DFT results

compound & case & functional & remark & log10 of the net turnover frequency in s⁻¹ at 250 °C, neglecting competing reactions & log10 of the net turnover frequency in s⁻¹ at 400 °C, neglecting competing reactions & log10 of the net turnover frequency in s⁻¹ at 550 °C, neglecting competing reactions \\
\hline
amorphous SiO$_{2}$ with 4.1×10¹⁴ OH/cm² & reaction O-H* + MoO2Br2 → O-MoO2Br* + HBr at a full inhibitor layer of acetic acid (bound by AcOH + OH* → C2H3O2* + H2O; 3.4 per nm²), 1.45 nm² surface unit cell, gas-phase pressure of 10 Pa & transition-state theory on HSE06-D3(BJ)//r²SCAN+rVV10 & not checked against measurements; one patch of a glass that a learned potential made; the slab has a lower form; with estimated vibrations & -7.5 & -6.1 & -5.1 \\